compound & space group & case & theory & result \\
\hline
CuAu-ordered AsGa$_{2}$P & - & +2% equibiaxial strain in (100), other strain components zero & GFN1-xTB (tight binding) & strain energy E$_{s}$ 8.263 meV atom⁻¹; average of the two in-plane principal stresses (tension taken as positive) 2.732 GPa \\
GePdPtSi & Pm & +2% equibiaxial strain in (001), other strain components zero & PET-OMAD-S (machine-learned potential) & strain energy E$_{s}$ 13.03 meV atom⁻¹; average of the two in-plane principal stresses (tension taken as positive) 6.449 GPa \\
Ga$_{3}$InO$_{6}$ & Cm & [100] axis strained by -3%, remaining dimensions unchanged & vdW-DF2 & strain energy E$_{s}$ 5.927 meV atom⁻¹; applied uniaxial stress (σ > 0 for tension) -4.964 GPa \\
GaInO$_{7}$Zn$_{4}$ & P6$_{3}$/mmc & +2.4% equibiaxial strain in (0001), other strain components zero & PET-OMat-S (machine-learned potential) & strain energy E$_{s}$ 13.33 meV atom⁻¹; average of the two in-plane principal stresses (tension taken as positive) 6.793 GPa \\
CsCl-type IRb & Pm$\bar{3}$m & +2% equibiaxial strain in (001), other strain components zero & RPBE & strain energy E$_{s}$ 2.715 meV atom⁻¹; average of the two in-plane principal stresses (tension taken as positive) 0.415 GPa \\
Li2SrNb2O7 & I4/mmm & +1.5% biaxial strain in the (001) plane & MACE-MPA-0 (machine-learned potential) & strain energy E$_{s}$ 4.738 meV atom⁻¹; average of the two in-plane principal stresses (tension taken as positive) 4.010 GPa \\
AlGaP$_{2}$ & R3m & +4.5% equibiaxial strain in (0001), other strain components zero & MACE-MPA-0 (machine-learned potential) & strain energy E$_{s}$ 52.20 meV atom⁻¹; average of the two in-plane principal stresses (tension taken as positive) 8.118 GPa \\
In$_2$GaAlN$_4$ & Cm & uniaxial strain ε = +0.75% along [100] & GFN1-xTB (tight binding) & strain energy E$_{s}$ 0.320 meV atom⁻¹; applied uniaxial stress (σ > 0 for tension) 0.882 GPa \\
thortveitite-type Mg2As2O7 & C2/m & -1.5% biaxial strain in the (010) plane & GGA-PBE & strain energy E$_{s}$ 2.825 meV atom⁻¹; average of the two in-plane principal stresses (tension taken as positive) -2.464 GPa \\
C & Fd-3m & +0.5% biaxial strain in the (001) plane & SCC-DFTB (tight binding) & strain energy E$_{s}$ 1.126 meV atom⁻¹; average of the two in-plane principal stresses (tension taken as positive) 6.347 GPa \\
cubic Br$_{6}$K$_{2}$Sn & Fm$\bar{3}$m & +1.6% (001) biaxial strain & GGA-PBEsol & strain energy E$_{s}$ 0.734 meV atom⁻¹; average of the two in-plane principal stresses (tension taken as positive) 0.252 GPa \\
B20 MnSi & - & uniaxial strain ∥ [110]: -2.4% & MACE-MPA-0 (machine-learned potential) & strain energy E$_{s}$ 6.304 meV atom⁻¹; applied uniaxial stress (σ > 0 for tension) -7.161 GPa \\
CdPbSSe & P6$_{3}$mc & uniaxial strain ∥ [0001]: -0.75% & PET-OMat-S (machine-learned potential) & strain energy E$_{s}$ 0.300 meV atom⁻¹; applied uniaxial stress (σ > 0 for tension) -0.421 GPa \\
Al$_{10}$MoW & P312 & -1% (0001) biaxial strain & PET-OMAD-S (machine-learned potential) & strain energy E$_{s}$ 2.518 meV atom⁻¹; average of the two in-plane principal stresses (tension taken as positive) -2.828 GPa \\
KMoS$_{2}$ & P$\bar{1}$ & uniaxial strain ∥ [100]: +1% & GGA-PBE & strain energy E$_{s}$ 0.762 meV atom⁻¹; applied uniaxial stress (σ > 0 for tension) 1.205 GPa \\
rock-salt SnTe & Fm-3m & +1% biaxial strain in the (001) plane & WC & strain energy E$_{s}$ 2.720 meV atom⁻¹; average of the two in-plane principal stresses (tension taken as positive) 1.308 GPa \\